| crystal | symmetry | case | theory | remark | electron effective mass m* [m_e] | expt. |
|---|---|---|---|---|---|---|
| Ba₄ZrTiSn₂O₁₂ | I4/mmm | - | revPBE | - | 0.31 | - |
| In₂GaAlO₆ (indium gallium aluminum oxide) | Cm | +1.6% uniaxial strain along [010], other dimensions held | PBE | - | 0.22 | - |
| Cs6OCl4 | R-3c | - | LDA | - | 0.36 | - |
| InScO₃ (indium scandium oxide) | R3c | - | LDA | - | 0.40 | - |
| BaCaC2O6 | R-3m | - | PBEsol+D3(BJ) | - | 0.73 | - |
| ScCu₂InO₄ (scandium copper indium oxide) | C2/m | - | PBEsol | - | 0.51 | - |
| SnPtS4 | - | sheet, +1% uniaxial strain along a shortest lattice vector | r2SCAN | - | 0.51 | - |
| AlGa₃P₄ (aluminum gallium phosphide) | P4̄3m | +2.4% biaxial strain in the (001) plane, other dimensions held | PBEsol | - | 0.31 | - |
| lithium metaniobate (LiNbO₃) | C2/m | - | SCAN | doubtful | 1.40 | - |
| boron monophosphide (BP) | P6̄m2 | - | rev-vdW-DF2 | - | 0.34 | BP (zincblende, F-43m): electron mass = 0.67 m_e (300 K) |
| zirconium orthogermanate (ZrGeO₄) | I4̄m2 | - | LDA | - | 0.60 | - |
| ScInAl₂N₄ (scandium indium aluminum nitride) | Imma | Imma order with 62% unlike pairs | PBEsol | - | 0.31 | - |
| antifluorite dipotassium selenide | Fm3̄m | +3% biaxial strain in the (001) plane | PBEsol+SOC | - | 0.32 | - |
| InGaN₂ (indium gallium nitride) | Cm | -3% uniaxial strain along [001] | PBEsol | - | 0.07 | - |
| Ga₅P₂As₃ | I4̄m2 | -0.8% biaxial strain in the (001) plane | PBE | - | 0.04 | - |
| Pd₃Nb₂S₈ (palladium niobium sulfide) | Pbam | on the lattice of Pd3Nb2Se8 | r2SCAN | doubtful: a control may not isolate what it is meant to, or may not be quite as described | 0.80 | - |
| Zn₃SSe₂ | P3m1 | - | LDA | - | 0.11 | - |
| SnGe₃O₄ | Pm | - | rev-vdW-DF2 | - | 0.59 | - |
| 24R-carborundum | - | -0.5% biaxial strain in the (0001) plane | PBEsol | - | 0.45 | unstrained SiC (α, wurtzite, P63mc): electron mass = 0.6 m_e |
| Zn₂SnSiO₆ | R3 | +2.4% biaxial strain in the (0001) plane, other dimensions held | PW91 | - | 0.24 | - |
| YScB₂O₆ | R3̄ | +3% biaxial strain in the (0001) plane | PBE | - | 1.69 | - |
| Sr₂CP₂Cl₂ | C2/m | - | PBE | doubtful | 3.75 | - |
| YScAlN₃ (yttrium scandium aluminum nitride) | Cm | +2% uniaxial strain along [010] | PBEsol | doubtful | 0.29 | - |
| TlO4Cl | F-43m | +2.25% biaxial strain in the (110) plane | PBE | doubtful | 0.79 | - |